Ba₂TiTaO₆ [Fm-3m] | GGA-PBE | average volume per atom: 13.6 Å³ per atom
InGaNAs [Pm], -1% [010] uniaxial strain | PBE+D4 | N(E) within ~0.2 eV of E_F: 0.114 states/eV per atom